Simulation summary

Boltzmann equation in PET-MAD, on a structure that the potential relaxed and DFT didn't gives hexagonal CuAlO2 (copper aluminum oxide) [P63/mmc] (temperature: 300, grain: 20) a relative coherence contribution to the lattice thermal conductivity at 300 K (BTE, machine-learned potential) of 0.54 %, a four-phonon scattering rate normalized to the total rate for heat-carrying phonons at 300 K (BTE with MLP force constants) of 5.9 %, a phonon MFP at 50% of cumulative κ_L at 300 K from the Boltzmann transport equation with an MLIP of 97.2 nm, a lattice thermal conductivity κ_a at 300 K (Boltzmann transport, ML potential) of 54.64 W/(m K), a lattice thermal conductivity along the b axis at 300 K from the Boltzmann transport equation with a machine-learning potential of 54.64 W/(m K) and a MLIP-based BTE lattice thermal conductivity along c at 300 K of 74.66 W/(m K). As measured, CuAlO2 (delafossite, R-3m) has a thermal conductivity of 3.5 W/(m K) (298 K, bulk material).
PBEsol predicts that monoclinic intermetallic Y2PaRh2 [C2/c] has a B_0 of 91 GPa.
r²SCAN+rVV10 predicts that cubic InCd6Sb4I3 [Fm-3m] has a shear modulus μ of 3 GPa and a Young's modulus E of 9 GPa.
B3LYP predicts that monoclinic Hg3AlSn2F9 (mercury aluminum tin fluoride) [C2/m] has a computed direct band gap of 3.43 eV, a computed E_g (with SOC) of 3.46 eV, a crystallographic density D_x of 5.03 g cm⁻³ and a ΔE vs. competing phases of 106 meV/atom.
an optimally tuned hybrid (PBE-based, with a spin-orbit correction) predicts that monoclinic SbAs3O6 [P21] has a computed E_g^dir − E_g (optimally tuned hybrid) of 0.18 eV.
r²SCAN+U gives Sr3LaAgMn2O9 [P3] a thermal-conductivity-weighted median phonon mean free path Λ_50 at 300 K (Boltzmann transport, r2SCAN with Hubbard U) of 26.6 nm and a Γ_4ph/Γ_total of heat-carrying phonons at 300 K (r2SCAN+U, BTE) of 7.4 %.
r²SCAN+DMFT at 600 K with no U on the anions gives Sc12Ti5N18 [P-1] (double counting: following, bands: r2scan, kelvin: 600, wavelength: 5000) a paramagnetic gap from the DMFT optics calculation of 0.0 eV, a DMFT reflectance at 5000 nm of 92 %, a DMFT absorption coefficient at 5000 nm of 29.4 per μm, a DMFT optical conductivity integrated up to 0.5 eV, normalized to the band-structure value of 101 %, a solar-weighted absorptance of a smooth, flat surface from dynamical mean-field theory of 69 % and a DMFT luminous transmittance of a 10 nm thick metallic film of 62 %.
r2SCAN gives InS [C2/m] a crystallographic density D_x of 4.89 g cm⁻³, a ΔE vs. competing phases of 16 meV/atom and a crystal binding energy relative to isolated atoms of 3.37 eV per atom. When InS (orthorhombic, Pnnm) is measured, the density is 5.2 g/cm³ (298 K).
r2SCAN gives monoclinic CsKPdC2 (cesium potassium palladium carbide) [C2/m] (temperature: 300) a maximum directional lattice thermal conductivity at 300 K from the Boltzmann transport equation with r2SCAN of 9.79 W/(m K), an average LTC at 300 K excluding isotope scattering, from r2SCAN Boltzmann transport calculations of 3.93 W/(m K), a fractional four-phonon contribution to the inverse lifetime of heat-carrying phonons at 300 K from Boltzmann transport theory at the r2SCAN level of 22.3 %, a phonon mean free path at 50% cumulative lattice thermal conductivity at 300 K (BTE, r2SCAN) of 10.6 nm, a BTE-calculated LTC along the a axis at 300 K using r2SCAN of 0.98 W/(m K) and a κ_L along b at 300 K (r2SCAN, phonon BTE) of 0.92 W/(m K).
r²SCAN+U predicts that monoclinic CuMg5O6 (copper magnesium oxide) [C2] has a shear modulus μ of 109 GPa and a Young's modulus E of 268 GPa.
r2SCAN gives Zn8Zr7TiN16 [Pm] a crystallographic density D_x of 5.59 g cm⁻³, a ΔE vs. competing phases of 48 meV/atom and a crystal binding energy relative to isolated atoms of 5.22 eV per atom.
Meep, on r²SCAN with the gap of HSE06 predicts that tetragonal SrMg3SnN4 (strontium magnesium tin nitride) [P42/m] (gap: HSE06, wavelength: 193, period: 100, width: 30, height: 150) has a wire-grid polarizer extinction ratio at 193 nm of 39.2 dB and a wire-grid transmittance T at λ = 193 nm of 29 %.
Boltzmann equation in the hybrid HSE06+D3 gives orthorhombic NbReS4 (niobium rhenium sulfide) [Pmma] (temperature: 300) an average κ_L at 300 K (HSE06, BTE) of 63.85 W/(m K), a lowest principal lattice thermal conductivity (LTC) at 300 K from an HSE06 phonon BTE calculation of 7.16 W/(m K), a κ_ph anisotropy ratio (max/min, 300 K, HSE06-BTE) of 14.82, an average phonon linewidth-to-frequency ratio at 300 K from the Boltzmann transport equation with HSE06 of 0.16 % and a coherence fraction κ_C/κ_L at 300 K (HSE06, BTE) of 0.09 %.
a fit to the RPA's screening (on r²SCAN's bands) gives rhombohedral ScRhO3 (scandium rhodium oxide) [R3c] an inverse screening radius of 1.45 Å⁻¹.
r²SCAN+rVV10 gives cubic PtTe3 (platinum telluride) [Ia-3d] a shear modulus μ of 32 GPa and a Young's modulus E of 84 GPa.
r²SCAN+rVV10 predicts that orthorhombic Sr3Pd2O5 (strontium palladium oxide) [Immm] has a magnetization M of 0.00 μB per atom.
r²SCAN+rVV10 predicts that orthorhombic Sc3Se4 (scandium selenide) [Cmmm] has an enthalpy of formation of -1.98 eV per atom.
anisotropic Eliashberg theory in r²SCAN predicts that Zr3Nb2Zn [P4mm] (spin-orbit: if heavy) has a r2SCAN superconducting critical temperature from the anisotropic Eliashberg equations with any spin–orbit coupling (SOC) correction applied of 7.0 K.
HSE06 predicts that BaPb2F6 [Immm] has a computed direct band gap of 6.30 eV and a computed E_g (with SOC) of 5.45 eV.
r²SCAN+rVV10 gives rhombohedral CsNaSn2Sb2 (cesium sodium tin antimonide) [R-3m] a B_0 of 26 GPa.
PBEsol predicts that KZnGa3P4 [R3m] has a B_0 of 59 GPa.
r2SCAN predicts that a (111)-oriented surface of monoclinic W6BaBr3Cl11 [P21] has a surface energy of 0.16 J m-2.
r2SCAN gives tetragonal ordered Mg0.5Zn0.5S [P-4m2] a volume per atom of 21.1 Å³ per atom.
LDA predicts that tetragonal BaPt2B2 (barium platinum boride) [I4/mmm] has a shear modulus μ of 61 GPa and a Young's modulus E of 155 GPa.
HSEsol gives triclinic Nb4Ti5Al2Li4O25 [P1] a total (electronic + ionic) dielectric constant of 30.1.
HSE06 predicts that Au4Ga3RhO8 [P63/mmc] has a computed E_g of 1.10 eV.
r2SCAN predicts that triclinic Ti2Ta3V3O16 (titanium tantalum vanadium oxide) [P-1] (remark: without LO-TO splitting) has an ω_max(Γ) of 852 cm^-1.
r²SCAN+rVV10 gives monoclinic Ba(BrO3)2·H2O [Cc] a computed direct band gap of 4.83 eV.
r2SCAN gives triclinic Ti2Ni2YLa3O12 [P-1] an enthalpy of formation of -3.19 eV per atom.
r²SCAN+rVV10 gives monoclinic Zr3SeS5 [Cm] a volume per atom of 22.7 Å³ per atom.
r²SCAN+D3 gives a (1-12)-oriented surface of triclinic Sr2HgTaO6 (strontium mercury tantalum oxide) [P-1] a work function of 5.96 eV.
HSE06 gives orthorhombic CaInGaO4 (calcium indium gallium oxide) [Pnma] an enthalpy of formation of -2.14 eV per atom.